## CuLaO2 (P63/mmc)
r2SCAN+U results
magnetic moment per atom: 0.0 Bohr magnetons per atom

## Ta2SnIn2O6 (Cmcm)
r2SCAN+rVV10 results
shear elastic modulus: 33 GPa
modulus of elasticity: 87 GPa

## MgBe2O3 (Cmc21), temperature: 300
Boltzmann equation in r2SCAN results
mean phonon thermal conductivity at 300 K calculated with the r2SCAN functional: 33.1 W/m-K
r2SCAN BTE phonon thermal conductivity κph in the direction of poorest heat conduction at 300 K: 27.32 W/m-K
ratio of maximum to minimum directional lattice thermal conductivity at 300 K from the Boltzmann transport equation with the r2SCAN functional: 1.44
mean relative spectral width of the phonon modes at 300 K from Boltzmann transport theory at the r²SCAN level: 0.80 %
fraction of the phonon thermal conductivity carried by interband tunneling at 300 K (r2SCAN BTE): 1.38 %

## Ac2Te3S2 (Cmmm)
r2SCAN results
plasma energy along the a direction: 7.19 eV
intraband plasma frequency for b-axis polarisation: 0.13 eV
plasma energy along the c direction: 7.11 eV